AlScInN$_3$ (P3m1, No. 156), on the lattice of InGaAlN3 by BLYP -> computed band gap 1.2 eV